{"formula": "CaIrLa₂", "case": "film, in (112̄0) orientation,, ~8 Å thick, indexed on the ordered crystal's axes, outermost Ca replaced by Ba", "xc": "HISS", "computed E_g [eV]": 0.00}
{"formula": "Hf₃S₈V", "sg": "P2/m", "case": "substitutional tantalum on the hafnium site (Ta(Hf)) (site 1 of 3), 1 of 6 replaced", "xc": "r²SCAN+D3(BJ)-ATM", "remark": "doubtful: it includes the strain energy of another functional's geometry", "substitution energy [eV]": 1.82}